First-principles data

Crystal  Space group  Theory  Mean free path of electrons at 300 K [nm]
Ca2YO3  Immm, No. 71  phonons alone in PBEsol, at 300 K  8.8